DFT results

| Crystal | Space group | Method | Heat of formation [eV atom⁻¹] | observed |
|---|---|---|---|---|
| Rb₄CrS₄ | P4̄2₁c | PBE | -1.0 | - |
| BaGa₂As₂ | R3̄m | PBE | -0.6 | - |
| YCuGeH | P-6m2 | r2SCAN | -0.6 | - |
| TlCr4VS8 | Cm | r2SCAN | -1.0 | - |
| Na₂PdH₃ | Cmmm | r2SCANh | -0.3 | - |
| Mn2Ni12P7 | P-6 | r2SCAN | -0.5 | - |
| Ag2PtCl6 | R-3 | r2SCAN+rVV10 | -0.7 | Ag2PtCl6 (Fm-3m): formation enthalpy -527 kJ/mol (single crystal, 298 K) |
| K₈Fe₃S₈ | C2 | r2SCAN | -1.2 | - |
| CsCr2F6 | I41/amd | r2SCAN+U | -3.0 | - |
| Ba2BeF6 | P-3m1 | HSE06 | -3.7 | - |
| RbAsO2 | Pbcm | r2SCAN+rVV10 | -1.7 | - |
| Sr2Ni2O3F2 | Fmmm | r2SCAN | -2.3 | - |
| Cs2PbO3 | Cmcm | r2SCAN | -1.4 | - |
| Sb2S3 | P21/m | r2SCAN+rVV10 | -0.3 | Sb2S3 (amorphous): formation enthalpy -35.2 kcal/mol (298 K, orange form) |
| NdCu₃FeTi₃O₁₂ | R3̄ | r2SCAN+U | -2.4 | - |
| CoHf₃Te₆ | R3̄ | r2SCAN | -0.8 | - |
| Cs₃Li₅Mo₄O₁₆ | R3 | r2SCAN | -2.3 | - |
| KHg₂AlTe₄ | I4̄2d | PBE | -0.5 | - |
| Co₅O₉ | Immm | r2SCAN | -1.1 | - |
| GaAl₃ | R3̄m | r2SCAN | 0.0 | - |
| Cs₂ZnMnF₆ | P4/mmm | r2SCAN+U | -2.9 | - |
| KAu | P63/mmc | r2SCAN+rVV10 | -0.3 | - |
| EuTh2As2 | Pnma | r2SCAN | -1.1 | - |
| RhO(OH) | Pmn2₁ | r2SCAN | -1.0 | - |
| NbBeB | Pmma | r2SCAN | -0.6 | - |
| Tl₃NiF₅ | Pmm2 | r2SCAN+U | -2.0 | - |
| YCo₂Al₅ | Immm | r2SCAN | -0.4 | - |
| Th3Bi2 | I4/mmm | r2SCAN+rVV10 | -0.6 | - |
| K₂HAsO₄ | P2₁ | r2SCAN | -1.7 | - |
| RbFe₂F₆ | Fmmm | r2SCAN+U | -2.7 | - |
| TiMo4As4 | Cm | r2SCAN | -0.5 | - |
| Na₂NiCoO₄ | P2/c | r2SCAN | -1.5 | - |